orthorhombic Cu<sub>2</sub>SnGeO<sub>6</sub> (space group Pmm2, No. 25); HSEsol (remark: not the ground state); maximum atom-resolved spin moment 0.766 Bohr magnetons
W3Co (space group Pm-3n), on the lattice of V3Co; GGA-PBEsol (remark: doubtful: two programs disagree under PBEsol); maximum atom-resolved spin moment 0.053 Bohr magnetons